DFT results

GW (G0W0 from r²SCAN) gives lanthana (La2O3) in R-3c a calculated E_gap of 5.12 eV. When La2O3 (P-3m1) is measured, the band gap is 6.0 eV.
AM05 predicts that GaAl4N2Sb3 in I-4m2 has a calculated E_gap of 0.00 eV.
HSE12s gives In5Ga in C2/m a calculated E_gap of 0.00 eV.
DFT-HSE06 predicts that CuRh3 in P4/mmm (on the lattice of IrRh3) has a calculated E_gap of 0.00 eV.
DFT-HSE06 predicts that MgGa2SnAs4 in I-42m has a calculated E_gap of 1.12 eV.
HSE12s gives Y3AgZn2 in P-3m1 a calculated E_gap of 0.00 eV.
PBEsol+DMFT gives K2PdClBr3 in Amm2 a calculated E_gap of 1.51 eV.
DFT-r2SCAN predicts that ordered Sn0.25Si0.75 in P-3m1 (at 6 GPa) has a calculated E_gap of 0.00 eV.
DD-PBE0 predicts that RbMgSbCl6 in P312 has a calculated E_gap of 5.65 eV.
HSE06+D3(BJ) gives AsPTe3 in Cm a calculated E_gap of 0.43 eV.
DFT-PBEsol gives K2HgSe in Fm-3m a calculated E_gap of 1.78 eV.
LC-ωPBE gives ordered Na2Se0.25S0.75 in Pm-3m a calculated E_gap of 8.19 eV.
DFT-HSE06 gives Rh2AlSi2 in P-3m1 a calculated E_gap of 0.00 eV.
DFT-HSE06 predicts that Zr2Bi in I4/mmm (on the lattice of Ti2Bi) has a calculated E_gap of 0.00 eV.
r²SCAN+D4 gives InAlS3 in R3m (+2.25% biaxial strain in the (0001) plane, other dimensions held) a calculated E_gap of 2.22 eV.
mTASK predicts that HgAlSBr in Cm has a calculated E_gap of 3.17 eV.